Calculated properties

YbGeTe3 (space group P-31m) | r2SCAN+rVV10 | calculated band gap with spin-orbit coupling 0.00 eV
Pr3NiGa10 (space group Pmmm) | r2SCAN | shear modulus 58.1 GPa | Young's modulus 142 GPa | Poisson ratio 0.22 | density 7.05 g/cm³ | hydrostatic bulk modulus 83.1 GPa | universal anisotropy index 0.08
rhombohedral potassium ytterbium selenide (KYbSe2) (space group R-3m) | r2SCAN+rVV10 | reflectance (450 nm) 19 % | reflectance (550 nm) 13 % | reflectance (633 nm) 10 % | reflectance (650 nm) 9 %
La3Ni4Sn4 (space group Immm) | r2SCAN | states at Fermi level with spin-orbit coupling 0.76 per eV per atom
Pb2IrF8 (space group C2/m) | r2SCAN | effective density of valence states at 300 K 5.1e+20 per cm³ | distance to the next valence band of its spin 0.05 eV | distance to the valence top of the other spin 0.30 eV
orthorhombic europium scandium oxide Eu3Sc2O7 (space group Cmc21) | r2SCAN | formation energy -3.49 eV per atom
monoclinic intermetallic Pd7Ga3 (space group C2/m) | r2SCAN | mean Bader charge (Pd) -0.29 e | mean Bader charge (Ga) 0.68 e
InNbSeS (space group P3m1) | r2SCAN | unscreened plasma energy of free electrons 3.20 eV | least unscreened plasma energy over polarisations 2.61 eV | lowest plasmon 3.58 eV | width of clear window above plasmon 0.00 eV | sunlight absorbed by an opaque piece 53 % | daylight through a 10 nm film 44 %
orthorhombic intermetallic Sr2Sn (space group Pnma) | HSE06 | calculated least direct gap 0.59 eV | calculated band gap with spin-orbit coupling 0.56 eV | calculated least direct gap with spin-orbit coupling 0.56 eV
cubic intermetallic TaFeRhZn (space group F-43m) | r2SCAN | mean Bader charge (Ta) 1.20 e | mean Bader charge (Fe) -0.19 e | mean Bader charge (Rh) -1.15 e | mean Bader charge (Zn) 0.13 e
rhombohedral cesium dysprosium zirconium sulfide Cs3Dy3ZrS8 (space group R-3m) | r2SCAN+rVV10 | mean electron effective mass 0.64 electron masses
rhombohedral yttrium scandium antimonide Y5Sc3Sb8 (space group R-3m) | r2SCAN+rVV10 | shear modulus 40.5 GPa | Young's modulus 101 GPa | Poisson ratio 0.25 | density 5.78 g/cm³ | hydrostatic bulk modulus 67.5 GPa | universal anisotropy index 1.1
BaMg2NiGa (space group P4/mmm) | r2SCAN | electrons per atom (filled shells, Ga 4p) 3.1 | band centre from the Fermi level (filled shells, Ga 4p) -2.15 eV
orthorhombic potassium indium iodide K2InI3 (space group Immm) | r2SCAN+rVV10 | energy above hull 26 meV/atom | cohesive energy 2.75 eV/atom | density 3.74 g/cm³ | formation energy with spin-orbit coupling -1.262 eV/atom
orthorhombic scandium copper silicide Sc2CuSi3 (space group Fmmm) | r2SCAN | shear modulus 73.9 GPa | Young's modulus 182 GPa | Poisson ratio 0.23 | density 4.00 g/cm³ | hydrostatic bulk modulus 105 GPa | universal anisotropy index 0.30
monoclinic intermetallic Ca3Al2 (space group C2/c) | r2SCAN | elastic constant (C11) 60.1 GPa | elastic constant (C12) 22.8 GPa | elastic constant (C13) 22.0 GPa | elastic constant (C22) 47.0 GPa | elastic constant (C23) 22.8 GPa | elastic constant (C33) 67.1 GPa
monoclinic Y6Bi2SbSe3 (space group C2/m) | r2SCAN+rVV10 | absorption of a small sphere in water (400 to 700 nm) 13 μm²/μm³ | absorption of a small sphere in water (700 to 1350 nm) 14 μm²/μm³
hexagonal strontium calcium arsenide SrCaAs2 (space group P-62m) | HSE06 | calculated band gap 0.67 eV
trigonal yttrium actinium neptunium oxide YAcNpO6 (space group P-31c) | r2SCAN+U | site moments (Np) 1.05 μB | site moments (O) -0.05 μB
La2NiPt3Si4 (space group P-4m2) | r2SCAN | interband ε2 (0.5 eV) 58 | interband ε2 (0.75 eV) 39 | interband ε2 (1 eV) 32 | interband ε2 (1.25 eV) 19 | interband ε2 (1.5 eV) 15 | interband ε2 (2 eV) 12
KGaBr6 (space group P1) | HSE06 | calculated least direct gap 3.39 eV | calculated band gap with spin-orbit coupling 3.24 eV
orthorhombic zirconium cobalt carbide Zr3CoC (space group Cmcm) | r2SCAN | volume 16.7 Å³ per atom
Co2ZnGa (space group P4/mmm) | r2SCAN | states at the Fermi level per eV per atom of its element (Co 3d) 0.86 | states at the Fermi level per eV per atom of its element (Zn 3d) 0.028 | states at the Fermi level per eV per atom of its element (Ga 4s) 0.009 | states at the Fermi level per eV per atom of its element (Ga 4p) 0.11
orthorhombic calcium aluminum phosphide Ca3AlP3 (space group Pnma) | r2SCAN | shear modulus 36.0 GPa | Young's modulus 88.6 GPa | Poisson ratio 0.23 | density 2.50 g/cm³ | hydrostatic bulk modulus 54.0 GPa | universal anisotropy index 0.17
tetragonal intermetallic Y3RuZn2 (space group P4/mmm) | r2SCAN | colour CIELAB (L*) 77 | colour CIELAB (a*) -2 | colour CIELAB (b*) 7 | colour CIELAB (C*) 7
orthorhombic titanium manganese nitride Ti4MnN2 (space group Cmcm) | r2SCAN | formation energy -1.17 eV per atom
HfZrAu4 (space group P4/mmm) | r2SCAN (remark: elastically unstable) | elastic constant (C11) 173 GPa | elastic constant (C12) 176 GPa | elastic constant (C13) 129 GPa | elastic constant (C33) 277 GPa | elastic constant (C44) 62.9 GPa | elastic constant (C66) 104 GPa
LaMgZn17 (space group R3m) | r2SCAN | bulk modulus 82 GPa
cubic francium yttrium copper bromide Fr2YCuBr6 (space group Fm-3m) | r2SCAN+rVV10 | formation energy -1.75 eV per atom
monoclinic sodium calcium uranium telluride Na2CaUTe4 (space group P2/m) | r2SCAN+rVV10 | net magnetic moment 0.25 μB per atom
W2CuAl5 (space group P4/mmm) | r2SCAN | bulk modulus 168 GPa
monoclinic C4H12N2O6V2 (space group P21/c) | r2SCAN with spin–orbit coupling | r2SCAN gap with the coupling 3.67 eV